Simulation summary

formula; space group; system; theory; N(E) within ~0.2 eV of E_F [states/eV per atom]
HfTiNbN₃(112̄0); P3m1; 4.6 Å thick film; HSEsol+SOC; 0.342